DFT results

crystal; space group; functional; lightness (L*); a*; b*; chroma in the CIE L*a*b* colour space
orthorhombic LaMg₄Ir; Pmma, orthorhombic; r2SCAN; 80; 5; 5; 7